[TM] Au₅Cu (space group #189) (remark: doubtful: it includes the strain energy of another functional's geometry): E_form = 0.02 eV per atom
[r2SCAN+SOC] C₂Ta₂TiV (space group #6): E_form = -0.69 eV per atom
[r2SCAN] AgLu₂Sn (space group #225): E_form = -0.47 eV per atom
[r2SCAN+D3(BJ)-ATM] ordered Sr₀.₅Ca₀.₅O₂ (space group #5): E_form = -2.16 eV per atom